We ran DFT (r2SCAN) on hexagonal Laves phase HfFe2(10-11) (a half layer of Hf termination above 2 Fe and, on the other side, a half layer of Hf termination above HfFe) and found that its average surface energy is 2.68 J/m^2 and its mean direction-averaged surface stress (tensile positive) is 1.5 N/m. We ran DFT (r2SCAN) on hexagonal Y3Sc3NiTe2(11-20) in P-62m (Sc termination above 2 Y and NiTe2 and, on the other side, Y termination above 2 Sc) and found that its average surface energy is 0.96 J/m^2 and its mean direction-averaged surface stress (tensile positive) is 0.3 N/m. When the (100) surface of CuAu-I ordered InGaAs2 in P-4m2 (ending in InAs over GaAs and, on the other side, ending in GaAs over InAs) is calculated with r²SCAN+rVV10, the average surface energy is 0.74 J/m^2 and the mean direction-averaged surface stress (tensile positive) is 0.6 N/m. We ran DFT (r2SCAN) on the (100) surface of CrGa4 in Im-3m (ending in 4 Ga over Cr and, on the other side, ending in Cr over 4 Ga) and found that its average surface energy is 1.86 J/m^2 and its mean direction-averaged surface stress (tensile positive) is 0.5 N/m. We ran DFT (r2SCAN) on cubic Pd3Ga7(110) in Im-3m (Ga termination above Pd and, on the other side, Pd termination above Ga) and found that its average surface energy is 1.08 J/m^2 and its mean direction-averaged surface stress (tensile positive) is 0.0 N/m. When tetragonal NiPd2(101) in I4/mmm (Pd termination above Pd and, on the other side, Ni termination above Pd) is calculated with DFT (r2SCAN), the average surface energy is 1.83 J/m^2 and the mean direction-averaged surface stress (tensile positive) is 1.7 N/m. We ran r²SCAN+rVV10 on triclinic (O2)PdF5(01-1) in P1 (2 O (out of O2Pd) termination above F and F and, on the other side, F termination above F, Pd (out of O2Pd) and F) (remark: The work function lies outside the usual range, so it may be wrong) and found that its average surface energy is 0.34 J/m^2 and its mean direction-averaged surface stress (tensile positive) is -0.2 N/m. We ran DFT (r2SCAN) on the (011) surface of Zr2As2TeSe in Imm2 (ending in Te over As and, on the other side, ending in Se over As) and found that its average surface energy is 0.43 J/m^2 and its mean direction-averaged surface stress (tensile positive) is 1.0 N/m. When the (0001) surface of Zr2CO in R-3m (ending in Zr over C and, on the other side, ending in O over Zr) is calculated with DFT (r2SCAN), the average surface energy is 1.57 J/m^2 and the mean direction-averaged surface stress (tensile positive) is -0.1 N/m. When cubic ScCu4Sn(100) in F-43m (Sc termination above 2 Cu and, on the other side, 2 Cu termination above Sn) is calculated with DFT (r2SCAN), the average surface energy is 1.29 J/m^2 and the mean direction-averaged surface stress (tensile positive) is 1.9 N/m. When the (10-10) surface of C40 NbSi2 in P6222 (ending in Nb over 2 Si and, on the other side, ending in 2 Si over Si) is calculated with DFT (r2SCAN), the average surface energy is 2.30 J/m^2 and the mean direction-averaged surface stress (tensile positive) is 0.5 N/m. When anti-Th3P4-type Y4Sb3(100) (a half layer of Y termination above Sb and, on the other side, a half layer of Y termination above 2 Sb) is calculated with r²SCAN+rVV10, the average surface energy is 1.06 J/m^2 and the mean direction-averaged surface stress (tensile positive) is 0.3 N/m. When the (010) surface of orthorhombic CaVO3 in Pnma (ending in O over V and, on the other side, ending in CaO over O) is calculated with DFT (r2SCAN), the average surface energy is 1.26 J/m^2 and the mean direction-averaged surface stress (tensile positive) is 1.3 N/m. When tetragonal Ag2MgO4(211) in I4_1/a (O termination above MgO and, on the other side, a half layer of O termination above Ag) is calculated with DFT (r2SCAN), the average surface energy is 0.95 J/m^2 and the mean direction-averaged surface stress (tensile positive) is 0.1 N/m. When rhombohedral Ca2RhZn3(0001) in R-3m (Ca termination above Rh and, on the other side, 3 Zn termination above Ca) is calculated with DFT (r2SCAN), the average surface energy is 1.09 J/m^2 and the mean direction-averaged surface stress (tensile positive) is 0.6 N/m. We ran DFT (r2SCAN) on cubic Zr6ZnSn(100) in Pm-3 (Zr2Zn termination above Zr and, on the other side, Zr termination above Zr2Sn) and found that its average surface energy is 1.74 J/m^2 and its mean direction-averaged surface stress (tensile positive) is 1.6 N/m. We ran DFT (r2SCAN) on the (110) surface of stannite Cu2CdSnS4 in I-42m (ending in CdSnS2 over Cu2S2 and, on the other side, ending in Cu2S2 over CdSnS2) and found that its average surface energy is 0.53 J/m^2 and its mean direction-averaged surface stress (tensile positive) is 0.5 N/m. When NdFe4Sb12 skutterudite(111) (a half layer of Fe termination above 3 Sb) is calculated with DFT (r2SCAN), the average surface energy is 0.87 J/m^2 and the mean direction-averaged surface stress (tensile positive) is 0.4 N/m. When monoclinic C16H14CaN2O4(010) in C2/c (2 O termination above 2 H and 2 H and, on the other side, 2 H termination above 2 H and C2N2) is calculated with r²SCAN+rVV10, the average surface energy is 0.24 J/m^2, the filled surface-state level above E_v is 0.11 eV and the mean direction-averaged surface stress (tensile positive) is 0.1 N/m. When hexagonal UNiAl(11-21) in P-62m (Al termination above Ni and, on the other side, 2 Ni termination above 2 U) is calculated with DFT (r2SCAN), the average surface energy is 1.51 J/m^2 and the mean direction-averaged surface stress (tensile positive) is 1.5 N/m. When triclinic ScZr9O20(012) in P1 (Zr5O10 termination above ScZr4O10 and, on the other side, ScZr4O10 termination above Zr5O10) is calculated with DFT (r2SCAN), the average surface energy is 1.40 J/m^2 and the mean direction-averaged surface stress (tensile positive) is 3.3 N/m. When the (110) surface of Cr2GeS4 in Fd-3m (ending in half a plane of S over Cr and, on the other side, ending in half a plane of S over CrGeS2) is calculated with DFT (r2SCAN), the average surface energy is 0.61 J/m^2 and the mean direction-averaged surface stress (tensile positive) is 1.0 N/m. We ran DFT (r2SCAN) on monoclinic ordered Sc0.25Al0.75N(11-1) in Cm (Al2N2 termination above ScAlN2 and, on the other side, ScAlN2 termination above Al2N2) and found that its average surface energy is 1.86 J/m^2, its filled surface-state level above E_v is 0.67 eV, its depth of empty surface states below the conduction band minimum is 1.54 eV and its mean direction-averaged surface stress (tensile positive) is -0.6 N/m. We ran DFT (r2SCAN) on orthorhombic Rh6GaAl5(021) in Cmmm (a half layer of Rh termination above Ga and, on the other side, a half layer of Rh termination above Al, Rh, Al, Rh, Al, Rh, Al, Rh and Al) and found that its average surface energy is 2.24 J/m^2 and its mean direction-averaged surface stress (tensile positive) is 2.3 N/m.